First-principles data

Cs₃PoF (space group Pm3̄m) / DFT (r2SCAN) / bulk modulus 17 GPa